DFT results

[DD-PBE0 on HSE06 geometries] ZnO (zinc oxide), oxygen–zinc divacancy, charge +1, spin 1/2, about C1 symmetry, nucleus: Zn with 4 O at 1.93 to 2.00 Å, 2.0 Å from the atom with the most spin, the lower in isotropic coupling's size of 2 such (remark: the isotropic part lacks core polarization): isotropic ⁶⁷Zn hyperfine coupling a = -17.7 MHz, axial ⁶⁷Zn hyperfine coupling b (A∥ = a + 2b) = -1.72 MHz
[r2SCAN on HSE06 geometries] InGaZnO4 (IGZO) (#10), zinc vacancy defect, Ga and Zn ordered in rows, charge -1, spin 1/2, about Cs symmetry, nucleus: Zn with 4 O at 1.96 to 2.02 Å, 4.39 Å from the atom with the most spin (remark: this charge is never the stable one; the isotropic part lacks core polarization): isotropic ⁶⁷Zn hyperfine coupling a = -4.43 MHz, axial ⁶⁷Zn hyperfine coupling b (A∥ = a + 2b) = 0.74 MHz
[r2SCAN on HSE06 geometries] Si (silicon), defect pair of substitutional zinc and substitutional zinc, charge -1, spin 1/2, about C2h symmetry, nucleus: Zn with 3 Si at 2.33 to 2.38 Å and 1 Zn at 2.87 Å, part of the defect, 2.38 Å from the atom with the most spin, mean of 2 alike (remark: probably depends on the cell's size; the isotropic part lacks core polarization): isotropic ⁶⁷Zn hyperfine coupling a = -10.9 MHz, axial ⁶⁷Zn hyperfine coupling b (A∥ = a + 2b) = 5.46 MHz